* Ru in P6$_{3}$/mmc, free-standing [2$\bar{1}$$\bar{1}$0] nanowire (d = 0.44 nm), periodic cell containing 3 atoms: PBEsol on rescaled r2SCAN geometries electronic density of states at the Fermi energy, N(E$_{F}$) 1.49 states/(eV atom)
* Hf$_{2}$Si in I4/mcm, vacancies created by randomly removing Si atoms, defect-to-lattice-site ratio 6.2:100, corresponding to 19% of the silicon positions: LDA on PBEsol geometries electronic density of states at the Fermi energy, N(E$_{F}$) 0.54 states/(eV atom)
* PtSi in Pnma, unsupported (001) film with a thickness of 1.19 nm, made, 16 atomic planes, both surfaces ending in Si 0.66 Å above the adjacent Pt plane as cut: PBEsol + non-self-consistent spin-orbit coupling on rescaled r2SCAN geometries electronic density of states at the Fermi energy, N(E$_{F}$) 0.243 states/(eV atom)
* TaC in Fm$\bar{3}$m, random distribution of Mo on the Ta sublattice, defect-to-lattice-site ratio 2.9:100, corresponding to 6% of the tantalum positions: LDA on PBEsol geometries electronic density of states at the Fermi energy, N(E$_{F}$) 0.32 states/(eV atom)